Computed values

Task: estimate the DFT-PBEsol result for the neutral V_Ni defect in Ni₂MgCa₂ in P4/mbm, No. 127 (pure-element reservoirs, 30-atom supercell).
Answer: formation enthalpy 0.16 eV